Simulation summary

compound, space group, case, functional, remark, vacuum work function [eV]
Sc2ZnGa, Fm-3m, "(110) surface, 7.0 Å film", HISS, -, 4.11
TiCo₂P₂ (titanium cobalt phosphide), P-3m1, "(11-20) surface plane, 3.6 Å slab", r2SCAN, -, 4.55
Ti-Ta-Mn compound Ti₂TaMn₃, P4/mmm, "(101) surface plane, 11.3 Å slab", AM05, doubtful, 3.25
Au-Zn-Ga compound Au₂ZnGa₂, P-3m1, "(0001) surface plane, 5.3 Å slab", r2SCAN, doubtful, 4.43
Sc-Ti-Ir compound ScTi₄Ir₅, P4/mmm, "(110) surface plane, 6.2 Å slab", r2SCAN, -, 4.38
Ta-Mo compound Ta₂Mo₅, R-3m, "(10-11) surface plane, 7.6 Å slab", r2SCAN, -, 3.97
Cr-Ru-Al compound CrRu₅Al₄, P4/mmm, "(110) surface plane, 8.4 Å slab", r²SCAN+rVV10, -, 4.86
NiSbO₂(110) surface, C222₁, 8.8 Å slab, PBEsol, -, 3.60
V-Al compound VAl₅, -, "thin (10-10)-oriented layer, thickness ≈ 13 Å, indexed as {11-20} in the underlying hexagonal cell, Ga substituted for the outermost Al", r2SCAN, doubtful, 3.99
Zr₃ZnO (zirconium zinc oxide), Cmcm, "(110) surface plane, 6.5 Å slab", HSE03, -, 3.44
TaWMo₂P₄ (tantalum tungsten molybdenum phosphide), P3m1, "(11-20) surface plane, 6.4 Å slab", r²SCAN+SOC, -, 4.48
Mg-Ir compound MgIr₄, I4/m, "(110) surface plane, 12.9 Å slab", HSEsol, -, 5.24
Ca-Mg-Sn compound CaMg₅Sn₆, -, "thin (010)-oriented layer, film thickness ca. 14 Å, Miller indices {110} in the underlying tetragonal lattice, Zn substitution at the outermost Mg positions", HSE06, -, 4.12
PbZnTe₂ (lead zinc telluride), -, "neutral Zn vacancy in a sheet, supercell size: 36 atoms", optPBE-vdW, doubtful, 5.64
Ir2PdSi2, P4/mbm, "(100) surface, 10.5 Å film", r2SCAN, -, 5.06
Mg-Ga compound Mg₂Ga, P-62m, "(10-10) surface plane, 20.1 Å slab", r²SCAN+SOC, -, 3.91